When tetragonal Sn2GaFe4Ge [I4mm] is calculated with r2SCAN, the cell volume per atom is 13 Å³/atom. We ran PBEsol on a neutral Co-on-Cu antisite (next to 4 Co, 4 Cu and 4 Pt) in Co3Pt2Cu3 [Pmmm] (32-atom cell) and found that its mean outward relaxation of the nearest neighbours around the defect is -0.018 Å and its maximum change in position of a host atom is 0.057 Å. When monoclinic Co8CN3 [C2/m] is calculated with PET-OMat-S (machine-learned potential), the shear sound speed (polycrystalline) is 3.679 km s⁻¹ and the ΘD (elastic) is 586.1 K. We ran r2SCAN on an O atom occupying a N lattice site (O_N) (site 1 of 2) in trigonal dimanganese nitride (Mn2N) [P-31m] (substitution level 1/9) and found that its mean density of states in a window of roughly ±0.4 eV centred on EF is 0.544 states/eV per atom, its spin polarization around the Fermi energy is 7.90 %, its total spin moment per cell is 46.5 μ_B and its highest spin magnetic moment among all atomic sites is 2.764 μ_B. We ran r2SCAN on a Sn atom occupying a Ga lattice site (Sn_Ga) in tetragonal GaCoRhNb [I-4m2] (with 20% tin) and found that its mean density of states in a window of roughly ±0.4 eV centred on EF is 0.602 states/eV per atom. When a S atom occupying an O lattice site (S_O) in cubic niobium monoxide (NbO) [Pm-3m] (substitution level 1/12) is calculated with LDA, the mean density of states in a window of roughly ±0.4 eV centred on EF is 0.432 states/eV per atom. We ran SevenNet-0 (machine-learned potential) on monoclinic NiPt3Ta [C2/c] and found that its bulk elastic modulus is 220 GPa. We ran PBEsol on a neutral interstitial C atom (C_i) in tetragonal In8IrO8 [I4/mmm] (supercell size: 34 atoms, reference: pure elements) and found that its E_f is 1.5 eV. We ran r2SCAN on a Ni atom occupying a Pt lattice site (Ni_Pt) in cubic PtRh7 [Fm-3m] (substitution level 1/4) and found that its substitution energy is 0.4 eV. We ran PBEsol on the (11-20) surface plane of trigonal In2CuAgNi2 [P3m1] (t_film = 4.3 Å) and found that its surface energy is 1.1 J m⁻². We ran rev-vdW-DF2 on a neutral Ga-site vacancy (V_Ga) in tetragonal Ga2Pt2Ba [I4/mmm] (supercell size: 25 atoms, reference: pure elements) (remark: doubtful: it includes the strain energy of another functional's geometry) and found that its E_f is 1.5 eV. We ran PBEsol on tetragonal MnY2AsO8 [I-4m2] and found that its elastic stiffness constant C33 is 320.7 GPa, its elastic stiffness constant C44 is 55.57 GPa, its highest spin magnetic moment among all atomic sites is 1.432 μ_B, its Poisson's ratio (Voigt–Reuss–Hill average) is 0.328, its speed of sound (longitudinal, polycrystalline) is 6.636 km s⁻¹ and its shear sound speed (polycrystalline) is 3.356 km s⁻¹. When orthorhombic NiCoTi2 [Amm2] is calculated with PBEsol, the enthalpy of formation is -0.4 eV/atom. We ran r2SCAN+SOC on the (001) surface plane of orthorhombic Pd2B [Pnnm] (t_film = 4.7 Å) and found that its mean density of states in a window of roughly ±0.2 eV centred on EF is 0.442 states/eV per atom. When the (110) surface plane of monoclinic MoYN3 [P2_1/m] (t_film = 11.9 Å) is calculated with r2SCAN+rVV10, the electron affinity (EA) is 4.0 eV. When InLaSe3 [P21/m] is calculated with r2SCAN, the conduction-band effective mass is 0.29 m_e.